Simulation summary

compound  symmetry  case  functional  remark  result
ZnCuO2  P3m1  -  MACE-MPA-0 (machine-learned potential)  without LO-TO splitting  highest phonon wavenumber at q = 0 (without LO–TO splitting) 441 cm⁻¹
AuBiO3  Ama2  (010) surface plane, 6.6 Å film  SevenNet-l3i5 (machine-learned potential)  -  γ_surf 0.58 J/m²
ZrHf3CN3  R3m  (11-20) surface plane, 8.1 Å film  PBE  -  mean nearest-neighbour (NN) spacing 2.186 angstrom; extent of the slab's atomic coordinates along the surface normal 6.500 angstrom; minimum atomic pair distance r_min 2.111 angstrom
Sn2Si3C2Ge3  Cm  -  PET-OMat-S (machine-learned potential)  -  volume per atom 19.1 Å³ per atom